First-principles data

formula & symmetry & system & theory & remark & result \\
\hline
In8TeS2Se5 & - & neutral In vacancy (site 1 of 8) in a sheet, 32-atom cell & r2SCAN & doubtful & total spin moment per cell 0.333 μ_B; largest local spin magnetic moment μ$_{spin}$ 0.041 μ_B \\
zincblende GaAs & F$\bar{4}$3m, cubic & Ti on the Ga site, 1 in every 16 substituted & r2SCAN & - & total spin moment per cell 1.001 μ_B; largest local spin magnetic moment μ$_{spin}$ 0.822 μ_B \\
ferroelectric orthorhombic ZrO$_{2}$ & - & Cd on the Zr site, Cd doping level: 25% & LDA & - & total spin moment per cell 2 μ_B; largest local spin magnetic moment μ$_{spin}$ 0.322 μ_B \\
Cd$_{3}$HgZn$_{3}$S$_{7}$ & R3m, rhombohedral & neutral Cd vacancy (site 2 of 3), 42 atoms/cell & BEEF-vdW & doubtful: the moment doesn't fit the electron count, so bands are partly filled on this k-mesh & total spin moment per cell 1 μ_B; largest local spin magnetic moment μ$_{spin}$ 0.177 μ_B \\
K$_{4}$BaU$_{3}$O$_{12}$ & Im$\bar{3}$m, cubic & Pu on the U site, 1 in every 6 substituted & TASK & - & total spin moment per cell 2 μ_B; largest local spin magnetic moment μ$_{spin}$ 2.703 μ_B \\
stannite Cu2HgSnTe4 & - & substitutional Fe impurity at the Cu site, substitution level 1/8 & BLYP & doubtful: the moment doesn't fit the electron count, so bands are partly filled on this k-mesh & total spin moment per cell 3.37 μ_B; largest local spin magnetic moment μ$_{spin}$ 3.094 μ_B \\
LiYPo$_{2}$ & R$\bar{3}$m, rhombohedral & neutral Y vacancy, 28 atoms/cell & B3PW91 & doubtful & total spin moment per cell 3 μ_B \\
MoFePt14 & P4/mmm & neutral Mo-on-Pt antisite (site 3 of 5), 32-atom cell & r²SCAN+rVV10 & doubtful & total spin moment per cell 10.39 μ_B \\
BaMgBiH & P3m1 & neutral Bi vacancy, 32-atom cell & r2SCAN & doubtful & total spin moment per cell 1 μ_B \\
HfTi$_{2}$GeO$_{8}$ & Cm, monoclinic & Bi on the Ti site (5-fold site), 1 in every 6 substituted & PBEsol & - & total spin moment per cell 1 μ_B; largest local spin magnetic moment μ$_{spin}$ 0.185 μ_B \\
ZnP2O4H4 & Pmma & Cl substituting for O (2-fold site), 1 in 16 & r²SCAN+rVV10 & - & total spin moment per cell 1 μ_B; largest local spin magnetic moment μ$_{spin}$ 0.127 μ_B \\
RbZn$_{2}$BO$_{3}$Cl$_{2}$ & R32, rhombohedral & Hg on the B site, 1 in every 4 substituted & r²SCAN+D3(BJ) & - & total spin moment per cell 1 μ_B; largest local spin magnetic moment μ$_{spin}$ 0.468 μ_B \\
GaAl$_{4}$PSb$_{4}$ & Cm, monoclinic & neutral Al-on-Sb antisite defect (next to 3 Al and 1 Ga), 30 atoms/cell & LDA & - & total spin moment per cell 0.001 μ_B; largest local spin magnetic moment μ$_{spin}$ 0.000 μ_B \\
Ge$_{3}$SiC$_{4}$ & P$\bar{6}$m2, hexagonal & neutral Ge vacancy (site 1 of 2), 32 atoms/cell & LDA & doubtful: the moment doesn't fit the electron count, so bands are partly filled on this k-mesh & total spin moment per cell 1.798 μ_B; largest local spin magnetic moment μ$_{spin}$ 0.160 μ_B \\
HfSnS$_{3}$Se & P$\bar{1}$, triclinic & As on the S site (site 1 of 3), 1 in every 12 substituted & optB86b-vdW & doubtful: the moment doesn't fit the electron count, so bands are partly filled on this k-mesh & total spin moment per cell 0.600 μ_B; largest local spin magnetic moment μ$_{spin}$ 0.143 μ_B \\
MgC$_{2}$ & P4$_{2}$/mnm, tetragonal & As on the Mg site, 1 in every 16 substituted & vdW-DF-cx & - & total spin moment per cell 0.998 μ_B; largest local spin magnetic moment μ$_{spin}$ 0.331 μ_B \\
Sn$_{2}$Ge$_{3}$SiN$_{8}$ & Imm2, orthorhombic & Bi on the Ge site (4-fold site), 1 in every 6 substituted & BEEF-vdW & doubtful & total spin moment per cell 0.249 μ_B; largest local spin magnetic moment μ$_{spin}$ 0.051 μ_B \\
GaAl$_{6}$As$_{6}$Sb & Cm, monoclinic & neutral As vacancy (site 3 of 6), 42 atoms/cell & vdW-DF2 & doubtful & total spin moment per cell 0.497 μ_B; largest local spin magnetic moment μ$_{spin}$ 0.037 μ_B \\
MgZrTiO$_{5}$ & Cmc2$_{1}$, orthorhombic & Nb on the Ti site, 1 in every 6 substituted & HSE06 & doubtful & total spin moment per cell 1 μ_B \\
Gd$_{2}$Nb$_{2}$PO$_{7}$ & P1, triclinic & closely spaced dopants & r2SCAN & - & total spin moment per cell 28 μ_B; largest local spin magnetic moment μ$_{spin}$ 6.753 μ_B \\
RbKCaH$_{4}$ & I4mm, tetragonal & neutral H vacancy (site 3 of 3), 35 atoms/cell & SCAN+rVV10 & - & total spin moment per cell 1 μ_B; largest local spin magnetic moment μ$_{spin}$ 0.052 μ_B \\
α-cristobalite SiO$_{2}$ & - & Zn on the Si site, 1 in every 8 substituted & PBEsol+D3(BJ) & - & total spin moment per cell 2 μ_B; largest local spin magnetic moment μ$_{spin}$ 0.309 μ_B \\
SrCu2O2 & I41/amd & Pt substituting for Cu, 1 in 12 & r²SCAN+rVV10 & - & total spin moment per cell 0.998 μ_B; largest local spin magnetic moment μ$_{spin}$ 0.215 μ_B \\
Cs$_{3}$MnO$_{3}$ & P1, triclinic & neutral O vacancy (site 3 of 3), 28 atoms/cell & PBEsol & - & total spin moment per cell 0.000 μ_B; largest local spin magnetic moment μ$_{spin}$ 3.090 μ_B \\
Bi2Se3O10 & C2/c & Pb substituting for Bi, 1 in 4 & r2SCAN & - & total spin moment per cell 1 μ_B; largest local spin magnetic moment μ$_{spin}$ 0.269 μ_B \\
Cd$_{6}$ZnS$_{4}$Se$_{3}$ & R3m, rhombohedral & neutral Cd vacancy (site 4 of 6), 42 atoms/cell & r2SCAN & doubtful: the moment doesn't fit the electron count, so bands are partly filled on this k-mesh & total spin moment per cell 1.249 μ_B; largest local spin magnetic moment μ$_{spin}$ 0.211 μ_B \\
Te$_{4}$O$_{9}$ & R$\bar{3}$, rhombohedral & Pb on the Te site (6-fold site), 1 in every 8 substituted & r²SCAN+D3(BJ) & - & total spin moment per cell 1.999 μ_B; largest local spin magnetic moment μ$_{spin}$ 0.184 μ_B \\
MgCd$_{5}$Te$_{6}$ & P$\bar{4}$m2, tetragonal & As on the Te site (site 1 of 3), 1 in every 12 substituted & r²SCAN+D4 & doubtful & total spin moment per cell 0.407 μ_B; largest local spin magnetic moment μ$_{spin}$ 0.131 μ_B \\
Y6ScInN8 & P2/m & C substituting for N (site 4 of 4), 6.25% C & r2SCAN & doubtful: the moment doesn't fit the electron count, so bands are partly filled on this k-mesh & total spin moment per cell 0.863 μ_B; largest local spin magnetic moment μ$_{spin}$ 0.262 μ_B \\
KNbO$_{3}$ & Amm2, orthorhombic & Se on the Nb site, 1 in every 6 substituted & PBEsol & doubtful: the cell isn't fully relaxed & total spin moment per cell 0.173 μ_B; largest local spin magnetic moment μ$_{spin}$ 0.035 μ_B \\
beta-MgMoO$_{4}$ & C2/m, monoclinic & Mn on the Mo site (site 2 of 2), 1 in every 4 substituted & LDA+SOC & - & total spin moment per cell 0.999 μ_B; largest local spin magnetic moment μ$_{spin}$ 0.725 μ_B; maximum absolute site-resolved orbital moment m$_{orb}$ 0.029 μ_B \\
K$_{7}$NbAs$_{4}$ & Pmn2$_{1}$, orthorhombic & neutral K vacancy (11-fold site), 24 atoms/cell & LDA & - & total spin moment per cell 0.912 μ_B; largest local spin magnetic moment μ$_{spin}$ 0.054 μ_B \\